Calculated properties

Task: estimate the r2SCAN result for a (11-20)-oriented surface of V2AlN (#194) (7.1 Å film).
Answer: work function 3.8 eV

Q: What does HSE06 give for a (001)-oriented surface of Ta6Nb5 (#12) (6.2 Å film)?
A: The work function is 3.7 eV.

Task: estimate the HSE06 result for a (100)-oriented surface of YNi2Al2 (#139) (5.9 Å film).
Answer: work function 4.0 eV

Q: What does HSE06 give for a 2D slab of SnAsTe3?
A: The work function is 5.0 eV.

Task: estimate the HSE06 result for a (10-10)-oriented surface of Rh2Ni (#164) (4.6 Å film) (remark: doubtful).
Answer: work function 4.7 eV

Q: What does r2SCAN give for a (010)-oriented surface of CoCuInBi (#26) (11.0 Å film)?
A: The work function is 4.3 eV.

Q: What does r2SCAN give for a (110)-oriented surface of Pt3Ag7 (#25) (9.2 Å film)?
A: The work function is 4.8 eV.

Q: What does PBEsol give for a (111)-oriented surface of AuCu3-type YbIn3 (7.9 Å film)?
A: The work function is 3.8 eV.

Task: estimate the HSE06 result for a (001)-oriented surface of Ta8Pt (#69) (13.6 Å film).
Answer: work function 4.8 eV

Task: estimate the HSE12s+SOC result for a (010)-oriented surface of ZrNb2C3 (#71) (6.8 Å film) (remark: doubtful).
Answer: work function 3.3 eV

Q: What does r2SCAN+D3(BJ)-ATM give for the (10-10) surface of Pt3Pd (P63/mmc) (9.4 Å film)?
A: The work function is 5.4 eV.

Task: estimate the HSE06+D3(BJ) result for a sheet of Ta2S (P4/nmm) (1 layer) (remark: doubtful).
Answer: work function 3.7 eV

Q: What does r2SCAN give for the (010) surface of In2TeMoO8 (Cmmm) (3.5 Å film) (remark: doubtful)?
A: The work function is 4.7 eV.

Q: What does PBEsol give for a (100)-oriented surface of Ba2LaRh (#129) (10.2 Å film)?
A: The work function is 2.5 eV.

Q: What does WC give for a (010)-oriented surface of TiMo3 (#65) (9.0 Å film)?
A: The work function is 4.7 eV.

Task: estimate the HSE06 result for a (110) film of Cr3Pd2 (about 8 Å thick, with V for the outermost Cr).
Answer: work function 4.7 eV

Q: What does PBEsol give for a (110) film of Ru2Co2NiSi10 (about 9 Å thick (on the ordered crystal's own axes), with Ir for the outermost Co)?
A: The work function is 4.9 eV.

Q: What does r2SCAN give for a (100)-oriented surface of SrPdSb (#109) (6.7 Å film)?
A: The work function is 3.5 eV.

Q: What does r2SCAN give for a (0001)-oriented surface of RhPt3Sb8 (#148) (7.4 Å film)?
A: The work function is 4.6 eV.

Task: estimate the PBEsol result for a thin (001)-oriented layer of Ir2NiGe4 (about 11 Å thick (on the ordered crystal's own axes)).
Answer: work function 4.8 eV

Task: estimate the BEEF-vdW result for a (10-10)-oriented surface of LuCuAl (#189) (12.1 Å film).
Answer: work function 3.6 eV

Q: What does SOGGA give for the (11-20) surface of Zr4Sb2AsP (P-3m1) (5.7 Å film)?
A: The work function is 4.0 eV.

Q: What does HSEsol give for a (010)-oriented surface of BaAs3 (#14) (15.7 Å film)?
A: The work function is 4.1 eV.

Q: What does PBEsol give for a (100)-oriented surface of MgMnSi (#129) (3.8 Å film)?
A: The work function is 4.2 eV.

Task: estimate the r2SCAN result for a thin (10-10)-oriented layer of Y3PTe2 (about 11 Å thick (on the ordered crystal's own axes), with Se for the outermost Te).
Answer: work function 3.3 eV

Task: estimate the PBEsol result for a (110)-oriented surface of Ru4FeAl5 (#123) (8.4 Å film).
Answer: work function 4.8 eV

Q: What does HSE06 give for a (0001)-oriented surface of MnIr2Al4 (#166) (13.4 Å film)?
A: The work function is 3.9 eV.

Task: estimate the r2SCAN+SOC result for a (001)-oriented surface of CaAuAl2 (#63) (14.0 Å film).
Answer: work function 4.2 eV

Task: estimate the LDA result for a thin (0001)-oriented layer of Pt2Cu (about 13 Å thick).
Answer: work function 6.0 eV

Task: estimate the PBEsol result for a (110)-oriented surface of Sr3Au2Ga4 (#12) (8.3 Å film).
Answer: work function 3.2 eV

Task: estimate the r2SCAN result for a (010)-oriented surface of Ca2Fe2Ge2N (#12) (3.9 Å film).
Answer: work function 3.8 eV

Q: What does HSE06 give for a (11-20)-oriented surface of MgSc2Au4In (#166) (9.4 Å film)?
A: The work function is 4.0 eV.